formula; space group; system; functional; volume [Å³/atom]
TiRu4Ge3; I4/mmm; -; DFT (PBEsol); 13.5
ZrFeRh4; F-43m; -; DFT (r2SCAN); 15.6
Mg4La4N4SO3; Cm; (001) biaxial strain, ε = +3%; hybrid DFT (HSE06); 17.8
WTiIr2O8; Cmm2; +1% biaxial strain in the (100) plane; DFT (r2SCAN); 11.2